PBE0-D3(BJ)//ωB97X-D3(BJ) gives ZrF4 + SiHCl3 → Zr(SiCl3)F3 + HF (silylation, gas phase) (remark: not checked against measurements; DFT didn't confirm the whole path) an enthalpy of the singlet transition state for step 1 of 2 relative to the separated reactants at 298 K of 158.9 kJ/mol.